Simulation summary

Within HSE06, O at an interstitial site in low-density amorphous InGaZnO4, ρ = 5.53 g cm⁻³ (at a site where it rests at charge 0 as a peroxide ion, with O bonded to Ga at 1.87 Å, Zn at 1.95 Å, and O bonded to Zn at 1.96 Å, Zn at 2.19 Å, Fermi level at the conduction band minimum, against ½O2) (remark: a learned potential made the glass; not checked against measurements, and a related check on crystals missed; one site in one model) is found to have a formation energy in charge state -2 of -0.97 eV.
Within r2SCAN+rVV10//rev-vdW-DF2, OBO/Ir(211) (remark: the same calculation in rev-vdW-DF2 missed its lab check) is found to have a formation energy referenced to gas-phase H2O, BH3 and H2 of -3.22 eV.
SiOH/Ru(0001) was studied in RPBE//rev-vdW-DF2 (remark: the same calculation in rev-vdW-DF2 missed its lab check), where its formation energy referenced to gas-phase H2O, SiH4 and H2 equals -1.96 eV.
oxygen adatom on CO-precovered rhodium (111) (5.7 × 10¹⁴ CO per cm²) (1.57 nm² cell) was studied in optB88-vdW//rev-vdW-DF2 (remark: the same calculation in rev-vdW-DF2 missed its lab check on clean surfaces), where its E_f (vs. H2O(g), H2(g)) equals 0.35 eV.
adsorbed ScCl2 on Al/Sc-terminated Al3Sc(111) was studied in rev-vdW-DF2 (remark: this method missed its lab check), where its E_form (ref. Sc(s), HCl(g), H2(g)) equals -4.90 eV.
CH2N on Si-terminated RhSi(011) in the MnP structure, indexed with b < a < c was studied in rev-vdW-DF2 (remark: this method missed its lab check), where its formation energy referenced to gas-phase CH4, NH3 and H2 equals 1.57 eV.
Within RPBE//rev-vdW-DF2, SiH adsorbed on Mo(110) precovered with 10.7 F per nm² (1.12 nm² cell) (remark: the same calculation in rev-vdW-DF2 missed its lab check on clean surfaces; the layer rearranges into a higher form than its reference, and a lower one may exist; the layer has a lower arrangement that the search missed) is found to have an E_f (vs. SiH4(g), H2(g)) of -0.85 eV and a shift in adsorption energy vs. the clean surface (positive if weaker) of 0.35 eV.
Within DD-PBE0, interstitial molecular O2 in amorphous In-Ga-Zn-O with In:Ga:Zn of 1:1:4 (at a site beside a void where it rests at charge 0 as a triplet O2 molecule, with O bonded to no metal, and O bonded to no metal, Fermi level at the conduction band minimum, against O2 gas) (remark: a learned potential made the glass; not checked against measurements, and a related check on crystals missed; without dispersion; one site in one model) is found to have a formation energy in charge state 0 of 0.50 eV, a formation energy in charge state -1 of -0.69 eV and a formation energy in charge state -2 of -1.34 eV.
Within r2SCAN+rVV10//rev-vdW-DF2, PH adsorbed on Ni/Si-terminated NiSi(111) (remark: the same calculation in rev-vdW-DF2 missed its lab check) is found to have an E_f (vs. PH3(g), H2(g)) of -1.18 eV.
Within rev-vdW-DF2, adsorbed SiH on Si-terminated Mo3Si(110) (remark: this method missed its lab check; some starts fell apart, so it may be short-lived) is found to have an E_f (vs. SiH4(g), H2(g)) of -0.68 eV.
Within r2SCAN, chlorine interstitial (Cl_i) in a-In-Ga-Zn-O with In:Ga:Zn = 5:1:3 (at a site where it rests at charge -1 as a chloride ion, with Cl bonded to Zn at 2.25 Å, In at 2.64 Å, Zn at 2.66 Å, Fermi level at the conduction band minimum, against ½Cl2) (remark: a learned potential made the glass; not checked against measurements; one site in one model) is found to have a formation energy in charge state -1 of 0.10 eV.
SiH3* on Si-terminated C54-TiSi2(111) precovered by Br* at 8.8 nm⁻² (1.36 nm² cell) was studied in rev-vdW-DF2 (remark: this method missed its lab check on clean surfaces; the surface itself rearranges; an adsorbed state may be short-lived; the layer has a lower arrangement that the search missed; the search may have missed a lower arrangement of the layer; may include a further rebuilding of the surface; the layer is metastable), where its E_f (vs. SiH4(g), H2(g)) equals 0.33 eV and its shift in adsorption energy vs. the clean surface (positive if weaker) equals 0.73 eV.
adsorbed CH2CNC on Co/Si-terminated CoSi(100) was studied in rev-vdW-DF2 (remark: this method missed its lab check), where its formation energy referenced to gas-phase CH4, NH3 and H2 equals 4.24 eV.